Crystal	Space group	Theory	Volume [Å³/atom]
ScAlN2	R-3m	GAM	10.0